First-principles data

[a collision-limit estimate on r2SCAN-D4//PBE0-D3(BJ) with Lindemann falloff] gas-phase reaction AlH2(Me-amd) → AlH2(CH3NC(CH3)NCH2) + H, Me-amd: N,N'-dimethylacetamidinate (remark: not checked against measurements): log10 of the upper-bound rate coefficient in s⁻¹ (300 °C, 100 Pa N₂ buffer gas) = -14.8